At the DFT-PBEsol level, Eu2Pd2Al in Fdd2 shows a mass per unit volume of 8.243 g/cm3, an average nearest-neighbour interatomic distance of 2.741 Å, a unit-cell parameter a of 9.948 Å, a unit-cell parameter b of 15.41 Å, a unit cell dimension c of 5.715 Å and an average distance from the Eu site to its 15 nearest neighbors of 3.379 Å.